DFT results

[HSE06 hybrid DFT] AlPt2Zn2Ga2 in R-3m (remark: doubtful: it includes the strain energy of another functional's geometry): E_f = -0.53 eV atom⁻¹
[HISS+SOC] MgCu2Zn3 in P6/mmm: near-Fermi-level density of states (DOS, window half-width ≈ 0.2 eV) = 0.217 states/eV per atom
[r2SCAN meta-GGA] ordered SrS₀.₂₅Se₀.₇₅ in Pmmm (remark: without LO-TO splitting): highest Γ-point phonon frequency = 209 cm⁻¹
[r2SCAN meta-GGA] CdZn₂S₂Se in R3m: E_f = -0.85 eV atom⁻¹
[DFT (PBEsol)] Pt₅Ge in C2/m: B0 = 247 GPa
[WC] CaZn3Te4 in Pm: CBM effective mass = 0.09 mₑ
[HSE06 hybrid DFT] BaBiAs in P2₁/m: computed band gap = 0.00 eV
[r2SCAN-L] GaAl₃As₃Bi in R3m: harmonic mean of the directional hole effective masses = 0.146 mₑ